Simulation summary

- Ni2(SO4)3 (R-3): r2SCAN+U bulk-to-shear modulus ratio 1.12, speed of sound (longitudinal) 5.28 km/s, transverse speed of sound 3.37 km/s, mean acoustic wave velocity 3.71 km/s, T_D 479 K, minimum lattice contribution to the thermal conductivity 1.3 W/m·K
- NbMnNi14 (P4/mmm, tetragonal): r2SCAN meta-GGA total magnetic moment per atom 0.69 μB/atom
- FeHf5Te3 (Pnma, orthorhombic): HSE06 hybrid DFT theoretical electronic band gap 0.00 eV
- SrP6N12H4 (Fmm2, orthorhombic): r2SCAN meta-GGA V/N 10.7 Å³/atom
- FrSb2S4 (P-1, triclinic), Mössbauer signal from 121Sb nuclei: r2SCAN+rVV10 mean IS (vs. InSb) -4.70 mm/s
- CaSc5 (Cm): r2SCAN meta-GGA n(Sc 3d) per atom summed over filled states 1.9, centre of gravity of the occupied Sc 3d states with respect to the Fermi energy -0.80 eV
- AgBeF3 (C2/c, monoclinic): HSE06 hybrid DFT theoretical min. direct gap 4.32 eV, theoretical band gap with SOC 4.15 eV
- CaAgAl4 (Cmcm): r2SCAN meta-GGA mean Ca Bader volume 13.8 Å³, mean Ag Bader volume 30.2 Å³, mean Al Bader volume 18.0 Å³
- KPI4 (C2, monoclinic): r2SCAN+rVV10 effective mass of electrons 1.80 m₀
- Hf5Sn3S (P6_3/mcm, hexagonal): r2SCAN meta-GGA shortest Hf–S distance 2.61 Å, shortest Hf–Sn distance 2.93 Å, distance between nearest hafnium atoms 2.95 Å
- CsAgFe2Br8 (P-3): r2SCAN+U+rVV10 maximum local spin magnetic moment μ_spin within a sphere 3.87 μ_B
- Nb12IrSn3 (Pmmm, orthorhombic): r2SCAN meta-GGA bulk modulus B 184 GPa